Formula & Space group & Case & Method & Result \\
\hline
La3Tl2 & P4/mbm & - & DFT-r2SCAN & density 8.04 g/cm³; energy above competing phases 34 meV/atom; cohesive energy 3.65 eV/atom; states at Fermi level 1.00 per eV per atom \\
Cd3Al7B12 & P-6m2 & - & DFT-r2SCAN & theoretical band gap 0.00 eV \\
Rb3LaIrO6 & P63/mmc & - & DFT-HSE06 & theoretical least direct gap 2.06 eV \\
BiFeBr4 & P4/nnc & - & DFT-HSE06 & theoretical band gap 3.00 eV \\
Hf3AlC2 & P-3m1 & - & DFT (LDA) & theoretical band gap 0.00 eV \\
MgTiN2 & Fdd2 & (010) surface & DFT-r2SCAN & surface energy 1.29 J/m2 \\
ordered Ga0.5Al15.5Sb19 & R3 & - & DFT-HSE06 & theoretical least direct gap 1.19 eV; theoretical band gap with spin-orbit coupling 0.97 eV \\
P4O6 & Cmcm & - & DFT-r2SCAN & net magnetic moment 0.00 μB/atom \\
Zn3BeS4 & R3m & - & DFT-HSE06 & theoretical band gap 3.75 eV \\
KNa2NbS4 & P-421c & - & r2SCAN+rVV10 & mean electron effective mass 1.32 m_e \\
Co3CuSi4 & R3 & - & DFT-r2SCAN & shear modulus 94 GPa; Young's modulus 247 GPa \\
LiMgAs & F-43m & (211) face & r2SCAN+rVV10 & surface energy 1.04 J/m2 \\